Simulation summary

(100) Ga₃AsSb₂ surface [I4̄m2], 4.2 Å thick by HSE06 hybrid DFT -> electron affinity 3.8 eV
(112̄0) ordered ZnS₀.₈Se₀.₂ surface [R3m], 3.8 Å thick by optB88-vdW -> electron affinity 3.4 eV
chalcopyrite AgGaS2 [I-42d], (110) surface, 6.1 Å film by DFT (PBE) -> electron affinity 4.1 eV
AlCl₃, two-dimensional crystal by DFT (PBE) -> electron affinity 2.5 eV
Bi₂Te₃ [R3̄m], two-dimensional crystal, layer number N = 1 by r2SCAN+D3(BJ) -> electron affinity 4.2 eV; vs experiment: Bi2Te3 (R-3m): electron affinity = 5.2 eV
(100) ordered Cd₀.₄Hg₀.₆Se₀.₂Te₀.₈ surface [Imm2], 9.1 Å thick by DFT (PBEsol) -> electron affinity 4.3 eV
(010) K₂NaAlAs₂ surface [Ibam], 22.7 Å thick by HSE06@PBE -> electron affinity 1.1 eV
(110) rutile-type SiO₂ surface, 6.0 Å thick by HSE06 hybrid DFT -> electron affinity 3.6 eV; vs experiment: SiO2 (amorphous): electron affinity = 0.9 eV (300 K, approximate)
(110) ordered Sc₀.₆Ga₀.₄N surface [I4/mmm], 4.4 Å thick by DFT (PBE) -> electron affinity 3.1 eV
HfSTe, two-dimensional crystal by DFT (PBE) (remark: doubtful) -> electron affinity 4.6 eV
(001) clinopyroxene MgGeO₃ surface, 5.1 Å thick by DFT (PBE) -> electron affinity 3.6 eV
(112̄0) ordered Si₀.₅Ge₀.₂₅Sn₀.₂₅ surface [P3m1], film thickness: 10.3 Å, termination: H by HSEsol -> electron affinity 3.3 eV
(001) rock-salt CdS surface, 10.8 Å thick by DFT (PBE) -> electron affinity 4.7 eV; vs experiment: CdS (P63mc): electron affinity = 4.5 eV (approximate value)
(001) anatase-type ZrO₂ surface, 10.7 Å thick by optB88-vdW -> electron affinity 2.9 eV; vs experiment: ZrO2 (phase not stated): electron affinity = 2.4 eV
(100) BiSi₂NbO₈ surface [I4̄m2], 10.3 Å thick by PBE0@PBE -> electron affinity 3.7 eV
(112̄0) Mg₂PBr surface [R3m], 4.2 Å thick by HSE06@PBE -> electron affinity 3.3 eV
2H-WSSe, two-dimensional crystal, layer number N = 1 by r2SCAN+D3(BJ) (remark: doubtful) -> electron affinity 4.1 eV
(112̄0) ordered CdS₀.₅Se₀.₅ surface [P3m1], 4.3 Å thick by DFT (PBEsol) -> electron affinity 3.7 eV
β-GaSe, two-dimensional crystal, 4-layer by PBE+rVV10L -> electron affinity 4.2 eV; vs experiment: GaSe (phase not stated): electron affinity = 3.35 eV
GaS, two-dimensional crystal by DFT (PBEsol) -> electron affinity 3.8 eV
(010) Sc₂S₃ surface [C2/m], 10.9 Å thick by r2SCAN+rVV10 -> electron affinity 4.1 eV
(112̄0) B₂NP surface [R3m], 8.6 Å thick by DFT (PBEsol) -> electron affinity 4.7 eV
ordered SnS₀.₇₅Se₁.₂₅ [Pm], two-dimensional crystal, layer number N = 1 by rev-vdW-DF2 (remark: doubtful) -> electron affinity 5.4 eV
TiSn₂S₆ [C2/m], two-dimensional crystal, 2-layer by AM05 -> electron affinity 5.8 eV